{"compound": "La2WN4(001) slab", "space_group": "Fddd", "system": "6.6 Å film", "method": "r2SCAN+SOC", "electron affinity [eV]": 3.43}
{"compound": "MgZn4S3Te2(11-20) slab", "space_group": "R3m", "system": "4.0 Å film", "method": "DFT (r2SCAN)", "ionization potential [eV]": 6.22}
{"compound": "YAgZrS4", "space_group": "Imma", "system": "bismuth substitutional on sulfur (next to 1 Ag, 2 Y and 1 Zr), 1 in 16", "method": "r2SCAN+D3(BJ)-ATM", "remark": "doubtful", "net spin moment of the cell [μB]": 0.333, "largest spin moment on one atom [μB]": 0.114}
{"compound": "ordered Sr0.25Ca0.75Pd", "space_group": "P4/mmm", "system": "neutral strontium monovacancy, 32-atom cell", "method": "DFT (r2SCAN)", "mean outward shift of the defect site's first shell of neighbours [Å]": 0.097, "largest shift of a host atom [Å]": 0.338}
{"compound": "TaCoSi", "space_group": "Pnma", "system": "neutral cobalt antisite on the silicon site, 24-atom cell, from the pure elements", "method": "r2SCAN+rVV10", "formation energy [eV]": 2.64}
{"compound": "Cu3AsSe4", "space_group": "P-43m", "system": "phosphorus substitutional on selenium, 1 in 16", "method": "DFT (r2SCAN)", "density of states within about 0.4 eV of the Fermi level [states/eV per atom]": 0.450}
{"compound": "MgBe2Se3", "space_group": "Cc", "method": "DFT (r2SCAN)", "formation energy [eV/atom]": -1.07}
{"compound": "ordered Mg0.5Zn0.5O(100) slab", "space_group": "Pna21", "system": "5.7 Å film", "method": "BEEF-vdW", "ionization potential [eV]": 5.95}
{"compound": "Y5SnSe4", "space_group": "I4/m", "method": "DFT-PBEsol", "bulk modulus [GPa]": 78}
{"compound": "Cu5Sb(010) slab", "space_group": "C2/m", "system": "7.5 Å film", "method": "hybrid DFT (HSE06)", "work function [eV]": 4.38}
{"compound": "NbCu2", "system": "thin film exposing the (110) face, about 10 Å thick ({100} on the underlying cubic axes), with Ag for the outermost Cu", "method": "DFT (r2SCAN)", "work function [eV]": 4.57}
{"compound": "CsAgCl2(001) slab", "space_group": "P4/nmm", "system": "9.7 Å film", "method": "HSEsol", "electron affinity [eV]": 2.40}